Relaxed structures from a DFT study of interstitial Cl near the interface of amorphous Al2O3 on amorphous InGaZnO4

They can include metastable forms and reference structures, such as a clean host or a free molecule. Learned potentials proposed many of the starting structures, and made any amorphous part.

A periodic cell (Al104ClGa40In40O316Zn40, charge -1), relaxed in HSE06:
541
Lattice="11 11 0 -11 11 0 0 0 25.6374" pbc="T T T"
O -3.424 9.474 0.196
O 7.587 9.461 0.223
O 0.264 9.909 0.206
O 0.26 20.91 0.241
Ga -2.706 3.751 0.319
Ga -2.688 14.76 0.282
In 2.585 3.951 0.502
In 2.579 14.948 0.466
O -5.301 7.201 0.64
O 5.714 7.185 0.62
Zn 6.885 11.212 0.642
Zn -4.063 11.241 0.664
Zn -7.447 11.548 0.671
Zn 3.541 11.545 0.657
In -7.428 7.515 1.05
In 3.596 7.533 1.034
In -1.591 9.084 1.016
O -2 5.316 1.086
O 1.4 7.717 1.097
Ga -5.31 16.31 1.07
O -2.016 16.331 1.063
Ga 5.68 16.306 1.052
In -0.043 17.13 1.135
O 1.39 18.713 1.105
In -1.59 20.077 1.065
In -0.03 6.137 1.159
O -5.169 14.233 1.163
O 5.845 14.207 1.167
O 3.836 5.409 1.273
O 3.831 16.396 1.254
O -1.94 2.668 1.622
Zn -0.034 2.877 1.623
O -7.659 9.813 1.579
O 3.341 9.801 1.556
O -7.932 13.206 1.646
O 3.046 13.209 1.611
O -1.913 13.689 1.587
Zn -0.003 13.883 1.598
O 0.379 0.952 1.747
O 0.378 11.954 1.694
Zn -9.534 9.645 1.823
Zn 1.463 9.659 1.805
O 0.929 4.444 2.171
O 0.932 15.468 2.153
O -5.197 11.3 2.318
O 5.789 11.277 2.288
O -2.221 10.593 2.425
O -1.349 7.55 2.478
O 8.83 10.528 2.543
O -1.332 18.52 2.512
Ga -5.215 13.124 2.559
Ga 5.837 13.083 2.563
O -4.628 5.55 2.831
Zn -2.555 5.807 2.929
O -4.61 16.561 2.855
Zn -2.554 16.799 2.928
O 4.339 7.691 3.034
O -6.729 7.696 3.051
Ga -0.652 11.298 3.051
Ga 10.39 11.282 3.133
O 0.388 9.737 3.45
In 4.271 9.872 3.443
Ga -8.162 13.016 3.443
Ga 2.851 13.015 3.411
Zn -2.139 2.825 3.54
In -6.75 9.873 3.469
Zn -2.158 13.869 3.49
O 0.432 20.708 3.492
O 1.024 6.679 3.638
O 1.092 17.699 3.667
O 7.177 13.01 3.825
O -3.849 13.073 3.793
Ga -0.248 7.986 3.9
O 4.611 13.644 3.859
O -6.41 13.675 3.884
Ga 1.385 15.859 3.934
Ga -0.23 18.949 3.933
Ga 1.318 4.848 3.964
Zn 5.013 15.643 3.962
Zn -5.999 15.696 3.991
Zn 2.874 7.072 4.122
In -3.656 10.924 4.078
O -8.108 11.344 4.138
O 2.884 11.336 4.085
O -1.678 4.532 4.246
In -5.005 7.317 4.227
In 7.427 10.88 4.194
O -1.688 15.547 4.245
In 6.048 7.341 4.307
O 1.636 13.996 4.329
Zn 2.889 18.108 4.277
O 1.627 2.991 4.374
O -4.977 9.374 4.371
O 6.036 9.388 4.366
O -0.904 12.472 4.442
O -0.88 1.438 4.536
O 3.189 5.161 4.532
O 3.237 16.171 4.544
O -3.113 6.884 4.902
O 2.876 8.776 4.984
Zn 1.589 10.194 5.03
O -3.077 17.921 5.033
O -8.003 8.828 5.124
Zn -9.396 10.15 5.055
O -2.288 10.096 5.434
Ga -5.305 13.419 5.499
Ga 5.688 13.381 5.507
O -4.829 15.215 5.535
O 6.19 15.179 5.502
O 8.769 10.112 5.635
Zn 0.112 13.993 5.636
Zn 0.117 2.939 5.679
O -0.416 8.122 5.681
O -0.302 19.121 5.717
O 0.84 4.921 5.881
In -2.76 5.008 5.914
O 6.491 11.813 5.915
O -4.444 11.884 5.91
O 0.893 15.922 5.851
In -2.734 16.012 5.95
O -5.917 6.841 6.093
O 5.001 6.828 6.075
In 2.782 4.056 6.362
In -2.406 8.248 6.449
In -1.297 11.579 6.432
In 2.802 15.072 6.383
O -6.872 13.336 6.582
O 4.118 13.366 6.556
Zn 0.234 6.568 6.682
O 0.692 10.744 6.679
In 9.826 11.533 6.66
Zn 0.341 17.551 6.712
In -2.228 19.229 6.668
In 3.732 8.271 6.813
O -10.12 10.736 6.771
In -7.086 8.303 6.931
Zn 2.684 12.01 7.015
O -1.3 13.639 6.993
O -1.255 2.629 7.079
O 3.785 10.384 7.089
Zn -8.264 11.934 7.121
O 1.501 2.562 7.203
O 1.457 13.572 7.155
O -1.669 6.38 7.295
O -6.822 10.399 7.307
O -1.53 17.235 7.304
Zn -5.355 5.397 7.351
Zn -5.36 16.435 7.372
O 1.624 7.724 7.598
O 1.825 18.673 7.589
O -3.952 8.844 7.74
O 7.061 8.815 7.727
In -4.635 10.853 7.656
In 6.567 10.871 7.703
O -3.556 4.479 7.754
O -3.557 15.48 7.799
Ga 0.76 9.357 7.91
Ga 0.847 20.256 7.928
O 3.979 4.519 8
O 4.017 15.512 8.002
O -2.57 11.459 8.133
O 8.529 11.47 8.326
In -2.908 13.601 8.508
In 8.09 13.637 8.536
Ga -6.593 13.728 8.538
O -0.831 19.831 8.504
O -4.916 12.916 8.646
O 6.122 12.901 8.574
Ga 4.465 13.703 8.552
O -0.885 9.127 8.739
In 0.259 3.082 8.807
In 0.237 14.06 8.787
Zn -2.5 5.661 8.947
O 4.096 8.33 8.872
Ga 3.785 10.254 8.949
O -6.758 8.332 9.026
Zn -2.344 16.558 8.987
O -7.663 12.174 9.104
O 3.288 12.228 9.058
O -5.015 6.137 9.247
O 5.893 6.162 9.247
Ga -7.103 10.218 9.206
O -9.001 9.766 9.345
O 1.914 9.824 9.336
In 6.222 8.23 9.519
O 5.535 10.432 9.51
O -0.066 1.199 9.622
O -1.464 4.054 9.582
Zn 2.236 7.67 9.573
In -4.663 8.176 9.597
O -0.073 12.184 9.633
O -1.539 14.81 9.633
Zn 2.278 18.55 9.574
O -5.273 10.394 9.793
In -1.632 10.926 9.971
O 1.677 14.858 10.032
O 1.63 3.963 10.084
Zn -9.369 11.512 10.1
Zn 1.652 11.607 10.05
O -2.678 7.151 10.24
Ga -0.998 7.967 10.232
O -2.585 18.052 10.207
Ga -0.934 18.949 10.209
Ga 4.637 5.34 10.28
O -6.504 14.47 10.344
O 4.542 14.468 10.336
Ga 4.756 16.304 10.32
O 0.537 17.848 10.348
O 0.489 6.972 10.464
In 9.334 11.164 10.455
Zn -4.846 12.274 10.541
O -2.897 12.51 10.585
O 8.048 12.955 10.563
Zn 6.323 11.909 10.662
O 3.179 6.468 10.766
O 3.295 17.431 10.757
Ga 2.882 3.054 11.173
O 7.598 10.408 11.23
Ga 2.934 14.052 11.174
O -0.662 20.454 11.257
O -1.254 9.424 11.392
In -1.822 3.279 11.562
O 5.811 8.427 11.573
In 1.179 16.291 11.6
In 1.275 5.399 11.654
O -8.767 12.429 11.677
O 2.27 12.38 11.734
In -1.788 13.826 11.749
Zn -3.648 17.122 11.747
O -7.501 9.369 11.812
O 3.225 9.334 11.891
O -5.501 5.898 12.008
O 5.377 5.87 11.969
Zn -3.488 6.427 12.001
Ga -6.671 7.492 11.956
Ga 4.254 7.546 11.99
O -5.004 8.456 11.978
O -5.711 12.217 12.229
O 5.142 12.336 12.186
Zn 3.772 11.079 12.311
O -0.011 14.611 12.289
O 0.004 3.394 12.385
Zn -5.883 10.321 12.355
O -2.878 15.493 12.391
O -2.786 4.748 12.543
O 2.866 15.26 12.524
O 2.798 4.223 12.575
Ga 6.934 9.483 12.618
O 10.214 11.73 12.629
O -0.857 12.033 12.839
Ga 0.878 1.522 12.877
Ga 0.941 12.261 13.078
Ga -0.31 20.86 13.06
Ga -1.211 9 13.196
Cl -2.729 18.766 13.207
O -2.676 7.801 13.312
Ga -8.524 9.087 13.324
Zn 4.36 4.902 13.434
Ga 2.264 8.957 13.43
Zn 4.432 15.829 13.429
O 3.312 7.282 13.518
O 0.512 8.252 13.518
O 3.455 18.4 13.534
O 0.76 19.318 13.451
O 0.41 5.579 13.596
O 0.578 16.612 13.613
Ga 6.019 12.88 13.692
Ga -5.053 13.032 13.701
O 7.867 13.176 13.715
Ga -4.293 8.457 13.848
O -9.601 10.727 13.776
O -3.201 13.166 13.794
O 1.746 10.781 13.881
O 6.318 10.49 13.969
O 5.92 14.735 14.003
O -5.116 14.828 13.999
Al -3.264 4.053 14.097
O -4.749 10.201 14.108
Al 0.094 14.987 14.08
Al -3.239 15.052 14.068
Al 0.031 3.955 14.177
O 0.839 2.382 14.443
O 1.054 13.515 14.352
O 9.589 10.029 14.55
Al 0.657 17.992 14.612
Al 0.58 6.905 14.697
O -1.472 9.954 14.722
In -1.699 12.08 14.842
In 9.291 12.112 14.842
O -1.532 14.779 14.843
O -1.605 3.758 14.924
O -3.548 5.57 15.1
O -7.886 9.287 15.12
O -3.521 16.503 15.121
O 3.113 9.149 15.15
Al -7.322 7.52 15.349
O -5.244 7.628 15.287
O 4.091 5.574 15.355
Al 3.723 7.436 15.376
O 5.353 12.45 15.418
O -5.698 12.459 15.382
O 4.16 16.695 15.354
O 5.605 7.471 15.484
Al -9.157 10.429 15.567
O -0.8 18.208 15.555
O 1.972 6.703 15.693
O -0.798 7.215 15.726
Al 2.029 10.428 15.672
Al 6.212 10.903 15.655
Al -4.831 10.951 15.706
O 2.004 17.773 15.692
O 3.03 3.329 15.871
Al -5.169 5.711 15.89
O 3.107 14.41 15.852
Al -5.194 16.694 15.861
Al -1.185 19.941 15.92
O 0.654 4.25 16.039
Al 1.381 2.482 16.147
Al 2.464 5.006 16.097
Al -2.388 6.5 16.116
Al 1.45 13.53 16.099
O 0.701 15.27 16.067
Al 2.478 16.058 16.079
Al -2.364 17.483 16.097
Al -1.134 8.973 16.203
O 7.841 11.309 16.244
O -3.2 11.351 16.253
O -8.828 11.93 16.325
O 2.288 12.001 16.319
O 8.226 8.247 16.392
O -2.818 8.258 16.401
O 0.54 9.662 16.366
Al -6.412 13.757 16.442
Al 4.627 13.758 16.424
O 0.442 20.619 16.371
O -0.438 12.88 16.49
O -0.504 1.865 16.57
Al -1.226 3.553 16.733
Al -1.153 14.587 16.673
O 5.535 9.741 16.773
O -5.473 9.768 16.835
O -5.274 15.091 16.829
O 5.75 15.114 16.811
Al 6.516 8.184 16.874
Al -4.485 8.241 16.972
O -2.088 5.134 17.246
O -2.904 13.848 17.242
O -1.984 16.152 17.23
O -7.043 7.673 17.3
O 8.056 13.796 17.305
O -4.343 6.405 17.412
O 3.87 7.637 17.367
O -4.218 17.31 17.417
Al -3.699 15.383 17.615
Al -3.73 4.314 17.669
O 2.769 10.173 17.711
Al 4.213 9.273 17.843
O -8.285 10.15 17.779
Al 7.89 12.126 17.805
Al -3.112 12.202 17.795
O 2.476 5.191 17.871
Al -6.822 9.318 17.869
O -6.735 12.887 17.933
O 2.516 16.225 17.852
O 4.318 12.952 17.952
O 1.527 2.568 18.078
Al 1.033 9.592 18.07
Al 2.672 12.062 18.148
O 1.569 13.58 18.063
Al 0.967 20.569 18.094
Al -8.393 12.008 18.166
Al 2.737 17.878 18.349
Al 2.677 6.852 18.379
O -0.678 3.521 18.534
O -0.851 9.103 18.454
O -0.637 14.517 18.506
Al -0.137 1.777 18.648
O 1.339 7.958 18.593
Al -0.095 12.79 18.615
O 1.376 18.932 18.573
Al 1.137 4.288 18.684
O -4.268 8.506 18.748
O 6.7 8.47 18.686
O 6.476 11.508 18.662
O -4.514 11.564 18.672
O -1.673 11.832 18.746
Al 1.168 15.305 18.653
O -0.773 20.093 18.657
O -10.152 11.204 18.845
O 0.869 11.197 18.822
O 9.302 11.812 18.803
O 0.114 5.751 18.916
O 0.145 16.743 18.97
Al -1.55 5.06 19.23
Al -3.8 6.795 19.179
Al -1.53 16.041 19.226
Al -3.776 17.788 19.154
O -2.062 6.849 19.341
Al -0.318 7.446 19.273
Al -0.299 18.439 19.316
O -3.539 4.752 19.369
O -3.499 15.707 19.359
O -2.045 17.828 19.372
Al -5.908 12.51 19.483
Al 5.128 12.499 19.486
O 4.55 9.334 19.639
Al -1.52 10.31 19.615
O -6.448 9.353 19.652
Al 9.484 10.299 19.688
Al 6.375 9.94 19.781
Al -4.624 9.988 19.806
O -7.681 11.888 19.92
O 3.347 11.881 19.892
O 3.488 17.735 19.948
O 3.431 6.72 19.974
O 5.944 6.372 20.33
O 1.924 15.227 20.341
O 1.864 4.237 20.376
O -5.038 6.396 20.392
O 0.468 12.911 20.434
O 0.441 1.921 20.455
O 7.984 10.128 20.502
O -2.997 10.182 20.497
O -5.043 13.805 20.46
O 5.999 13.795 20.465
Al 4.84 7.747 20.728
Al -6.144 7.776 20.749
Al -10.04 11.207 20.733
Al 0.977 11.195 20.7
O 2.067 9.754 20.841
Al -4.832 15.619 20.772
Al 6.16 15.621 20.812
O -8.957 9.76 20.87
Al 3.758 10.456 20.937
O 5.573 11.341 20.89
O -5.438 11.357 20.894
O -1.24 4.717 20.953
O 0.097 7.482 21.001
O -0.549 10.346 21.044
Al -7.265 10.461 20.962
O -1.22 15.69 20.959
O 0.099 18.484 21.045
Al 2.94 5.464 21.091
Al 2.969 16.474 21.059
O -0.58 21.412 21.127
Al 1.285 2.987 21.501
O -4.791 8.799 21.465
O 6.196 8.756 21.457
Al 1.32 13.993 21.462
O 4.39 15.567 21.65
O 4.371 4.572 21.655
Al 0.046 5.786 21.809
Al 1.662 8.169 21.764
Al 6.61 12.65 21.818
Al -4.415 12.67 21.809
Al 0.067 16.772 21.809
Al 1.653 19.177 21.785
O 3.61 8.238 21.996
O -7.383 8.265 22.002
Al -3.399 9.632 22.126
Al 7.586 9.597 22.132
O 1.841 17.287 22.142
O 1.804 6.28 22.167
O -2.752 13.345 22.234
O -3.808 4.847 22.324
O 8.27 13.342 22.259
O -3.817 15.855 22.299
Al -2.12 4.197 22.407
Al -2.141 15.191 22.384
O -10.005 11.487 22.548
O 0.989 11.461 22.514
O 2.703 13.433 22.491
O -8.318 13.464 22.525
O 0.408 3.966 22.646
O 0.482 14.984 22.624
O 3.857 10.913 22.746
Al -0.393 10.232 22.843
O -7.14 10.94 22.767
Al 4.151 14.344 22.907
Al -6.858 14.364 22.922
Al -0.4 21.252 22.893
O -1.936 9.076 22.972
O 9.055 9.072 22.995
O -3.997 11.115 23.005
O 6.996 11.093 22.996
O -1.22 5.939 23.088
O -5.398 13.386 23.129
O 5.613 13.374 23.124
O -1.196 16.928 23.098
O 0.765 8.857 23.258
Al 2.46 11.834 23.288
Al -8.536 11.858 23.321
O 0.763 19.871 23.286
O -5.958 6.47 23.601
O 5.036 6.455 23.595
Al -6.85 7.932 23.627
Al 4.158 7.923 23.616
Al -4.418 5.766 23.716
Al 5.35 10.835 23.705
Al -5.644 10.851 23.725
Al -4.421 16.759 23.705
Al -1.717 7.465 23.753
Al -2.316 12.711 23.847
Al -1.707 18.457 23.754
Al 8.702 12.727 23.878
O -1.694 3.543 24.218
O -3.414 7.171 24.186
O -5.637 9.145 24.238
O 5.379 9.132 24.232
O -1.016 11.526 24.151
O 9.988 11.531 24.197
O -1.686 14.535 24.173
O -3.408 18.158 24.174
Al 0.094 3.923 24.341
Al 0.099 14.932 24.302
O 2.838 8.06 24.741
O -6.939 14.475 24.686
O 4.069 14.471 24.67
O 2.83 19.059 24.753
O 2.135 11.526 24.945
Al 1.046 8.396 24.993
O -8.864 11.532 24.977
Al -5.284 13.649 25.02
Al 5.711 13.628 25.019
Al 1.04 19.401 25.012
O -4.303 4.625 25.111
O -4.303 15.609 25.092
O 1.003 5.122 25.222
O -0.725 7.66 25.208
Al -4.448 8.225 25.179
Al 6.573 8.216 25.175
O -5.801 11.816 25.22
O 5.183 11.802 25.196
O 7.494 12.949 25.174
O -3.497 12.961 25.168
O 0.999 16.128 25.201
O -0.732 18.666 25.225
O 0.562 2.56 25.344
O 0.568 13.566 25.304
Al 0.429 0.738 25.511
Al 0.426 11.74 25.467
